Simulation summary

We ran binary-encounter-Bethe (BEB) theory on Hartree-Fock orbitals with an ωB97M-V threshold on gaseous POI (name: iodooxophosphorus) (remark: not checked against measurements) and found that its maximum total ionisation cross section by electron impact is 9.14 Å² and its electron energy at the ionization cross section maximum is 65 eV. When gaseous SnMe(OH) (name: hydroxo(methyl)tin) is calculated with binary-encounter-Bethe (BEB) theory on Hartree-Fock orbitals with an ωB97M-V threshold (remark: not checked against measurements), the maximum total ionisation cross section by electron impact is 8.91 Å² and the electron energy at the ionization cross section maximum is 68 eV. When gaseous SiBr2I (name: dibromoiodosilyl radical) is calculated with binary-encounter-Bethe (BEB) theory on Hartree-Fock orbitals with an ωB97M-V threshold (remark: not checked against measurements), the maximum total ionisation cross section by electron impact is 15.7 Å² and the electron energy at the ionization cross section maximum is 58 eV. When gaseous YH3 (name: yttrium trihydride) is calculated with binary-encounter-Bethe (BEB) theory on Hartree-Fock orbitals with an ωB97M-V threshold (remark: not checked against measurements; Hartree-Fock's electronic state may differ from DFT's), the maximum total ionisation cross section by electron impact is 6.95 Å² and the electron energy at the ionization cross section maximum is 53 eV. We ran binary-encounter-Bethe (BEB) theory on Hartree-Fock orbitals with an ωB97M-V threshold on gaseous SnCl(NMe2) (name: chloro(dimethylamido)tin) (remark: not checked against measurements) and found that its maximum total ionisation cross section by electron impact is 15.6 Å² and its electron energy at the ionization cross section maximum is 66 eV. We ran binary-encounter-Bethe (BEB) theory on Hartree-Fock orbitals with an ωB97M-V threshold on gaseous GeCl(OH)3 (name: chlorotrihydroxygermane) (remark: not checked against measurements) and found that its maximum total ionisation cross section by electron impact is 10.5 Å² and its electron energy at the ionization cross section maximum is 86 eV. We ran binary-encounter-Bethe (BEB) theory on Hartree-Fock orbitals with an ωB97M-V threshold on gaseous Sb(OH)2 (name: dihydroxoantimony) (remark: not checked against measurements) and found that its maximum total ionisation cross section by electron impact is 7.55 Å² and its electron energy at the ionization cross section maximum is 76 eV. We ran binary-encounter-Bethe (BEB) theory on Hartree-Fock orbitals with an ωB97M-V threshold on gaseous ZrCl(NMe2)2 (name: chlorobis(dimethylamido)zirconium) (remark: not checked against measurements; Hartree-Fock's electronic state may differ from DFT's) and found that its maximum total ionisation cross section by electron impact is 23.1 Å² and its electron energy at the ionization cross section maximum is 74 eV.